At the DFT-PBEsol level, H_i^0 in c-In2O3 (40-atom supercell) shows a largest atomic shift in the host crystal of 0.358 Å. According to DFT-PBEsol, Co_i^0 in magnesium cobalt sulfide MgCo2S4 (space group Fd-3m) (28-atom supercell) has a largest atomic shift in the host crystal of 0.383 Å. At the DFT-PBEsol level, a neutral N interstitial in MgCu4Sn (space group F-43m) (24-atom cell) shows a largest atomic shift in the host crystal of 0.402 Å. At the DFT-PBEsol level, P_i^0 in Al4AsP3 (space group Pm) (32-atom supercell) shows a largest atomic shift in the host crystal of 1.135 Å. According to DFT-PBE, a neutral O vacancy (site 2 of 4) in KLaTi2O6 (space group Cm) (30-atom cell) has a largest atomic shift in the host crystal of 0.215 Å. According to DFT-PBEsol, V_Te^0 in trigonal Te (27-atom supercell) has a largest atomic shift in the host crystal of 0.652 Å. At the DFT-PBEsol level, Cu_i^0 in HgSeTeZn (space group R3m) (28-atom supercell) shows a largest atomic shift in the host crystal of 0.180 Å. At the DFT-PBEsol level, N_i^0 in GeN4Si2 (space group P21/m) (28-atom supercell) shows a largest atomic shift in the host crystal of 1.506 Å.